First-principles data

compound & space group & case & functional & remark & metastable trap level Et − Ev (5-/6-) [eV] \\
\hline
monoclinic ZrO2 & P21/c & Ge on Zr's site next to a vacancy of Zr & DFT (r2SCAN) & Ge_Zr–v_Zr(-6) may not be converged & 3.64 \\